When tetragonal MoIrPt (I4mm) is calculated with GGA-PBEsol, the volume is 14.7 Å³/atom.
We ran MS2 on cubic Sc2ZnGa (Fm-3m) and found that its average DOS within approximately ±0.2 eV of the Fermi level is 0.631 states/eV per atom and its avg. Fermi velocity vF is 3.453 10⁵ m/s.